crystal	symmetry	case	theory	remark	result
Rb2BeGeTe2Se2	C2/c	-	r2SCAN+rVV10	-	Wulff-averaged surface energy 0.24 J m⁻²; surface area fraction of the dominant form on the equilibrium crystal shape 40 %; equilibrium morphology flatness 1; elongation of the Wulff shape 2.46; Wulff shape sphericity Ψ 0.84; formation energy of a 5 nm nanoparticle -0.753 eV/atom
orthorhombic CdV2O5	Cmcm, No. 63	-	DFT-r2SCAN	-	Wulff-averaged surface energy 0.77 J m⁻²; surface area fraction of the dominant form on the equilibrium crystal shape 45 %; equilibrium morphology flatness 1.07; elongation of the Wulff shape 1.03; Wulff shape sphericity Ψ 0.90; formation energy of a 5 nm nanoparticle -2.204 eV/atom
inverse perovskite Ba3PbO	Pm-3m	-	r2SCAN+rVV10	-	Wulff-averaged surface energy 0.66 J m⁻²; surface area fraction of the dominant form on the equilibrium crystal shape 50 %; equilibrium morphology flatness 1; elongation of the Wulff shape 1; Wulff shape sphericity Ψ 0.97; formation energy of a 5 nm nanoparticle -1.480 eV/atom
Pu2C3-type La2C3	-	-	DFT-r2SCAN	-	Wulff-averaged surface energy 0.84 J m⁻²; equilibrium morphology flatness 1; elongation of the Wulff shape 1; Wulff shape sphericity Ψ 0.97; formation energy of a 5 nm nanoparticle -0.188 eV/atom
ZnTa27WSi8N40	R3m	-	DFT-r2SCAN	with most of the surface rearranged	Wulff-averaged surface energy 0.40 J m⁻²; surface area fraction of the dominant form on the equilibrium crystal shape 91 %; equilibrium morphology flatness 17.72; elongation of the Wulff shape 1; Wulff shape sphericity Ψ 0.32
Sc2SbAs	R-3m	-	DFT-r2SCAN	-	Wulff-averaged surface energy 0.65 J m⁻²; surface area fraction of the dominant form on the equilibrium crystal shape 100 %; equilibrium morphology flatness 1; elongation of the Wulff shape 1.02; Wulff shape sphericity Ψ 0.81; formation energy of a 5 nm nanoparticle -1.201 eV/atom
tetragonal YGeTe	P4/nmm, No. 129	-	DFT-r2SCAN	with most of the surface rearranged	Wulff-averaged surface energy 0.30 J m⁻²; surface area fraction of the dominant form on the equilibrium crystal shape 37 %; equilibrium morphology flatness 1.43; elongation of the Wulff shape 1; Wulff shape sphericity Ψ 0.91; formation energy of a 5 nm nanoparticle -0.958 eV/atom
cubic HfTe2	Fd-3m, No. 227	-	r2SCAN+rVV10	-	Wulff-averaged surface energy 0.60 J m⁻²; equilibrium morphology flatness 1; elongation of the Wulff shape 1; Wulff shape sphericity Ψ 0.90; formation energy of a 5 nm nanoparticle -0.806 eV/atom
hexagonal Zr3O	P63/mcm, No. 193	-	DFT-r2SCAN	-	Wulff-averaged surface energy 1.85 J m⁻²; equilibrium morphology flatness 1; elongation of the Wulff shape 1.07; Wulff shape sphericity Ψ 0.96; formation energy of a 5 nm nanoparticle -1.177 eV/atom
cubic Hf3ZrC3N	Pm-3m, No. 221	face: (3 1 1)	DFT-r2SCAN	-	Wulff-averaged surface energy 1.73 J m⁻²; surface area fraction of the dominant form on the equilibrium crystal shape 100 %; equilibrium morphology flatness 1; elongation of the Wulff shape 1; Wulff shape sphericity Ψ 0.81; formation energy of a 5 nm nanoparticle -1.121 eV/atom
NaCaSn3GeAs4	R3m	-	r2SCAN+rVV10	-	Wulff-averaged surface energy 0.59 J m⁻²; equilibrium morphology flatness 1.25; elongation of the Wulff shape 1; Wulff shape sphericity Ψ 0.88; formation energy of a 5 nm nanoparticle -0.322 eV/atom
ScGe3	Cmcm	face: (0 1 0)	DFT-r2SCAN	-	Wulff-averaged surface energy 0.99 J m⁻²; surface area fraction of the dominant form on the equilibrium crystal shape 30 %; equilibrium morphology flatness 1.04; elongation of the Wulff shape 1.07; Wulff shape sphericity Ψ 0.96; formation energy of a 5 nm nanoparticle -0.241 eV/atom
hexagonal KTiW6Si14N28	P-6, No. 174	-	r2SCAN+rVV10	-	Wulff-averaged surface energy 0.54 J m⁻²; surface area fraction of the dominant form on the equilibrium crystal shape 88 %; equilibrium morphology flatness 12.60; elongation of the Wulff shape 1; Wulff shape sphericity Ψ 0.39
tetragonal Gd2Si2O7	P41212, No. 92	-	DFT-r2SCAN	-	Wulff-averaged surface energy 1.17 J m⁻²; surface area fraction of the dominant form on the equilibrium crystal shape 76 %; equilibrium morphology flatness 1.17; elongation of the Wulff shape 1; Wulff shape sphericity Ψ 0.90; formation energy of a 5 nm nanoparticle -3.310 eV/atom
Hf2TlB3	P-6m2	-	DFT-r2SCAN	-	Wulff-averaged surface energy 0.89 J m⁻²; surface area fraction of the dominant form on the equilibrium crystal shape 73 %; equilibrium morphology flatness 5.07; elongation of the Wulff shape 1; Wulff shape sphericity Ψ 0.61; formation energy of a 5 nm nanoparticle -0.618 eV/atom
orthorhombic Li14MnN5	Cmcm, No. 63	-	DFT-r2SCAN	-	Wulff-averaged surface energy 0.62 J m⁻²; surface area fraction of the dominant form on the equilibrium crystal shape 49 %; equilibrium morphology flatness 1.05; elongation of the Wulff shape 1.79; Wulff shape sphericity Ψ 0.86; formation energy of a 5 nm nanoparticle -0.386 eV/atom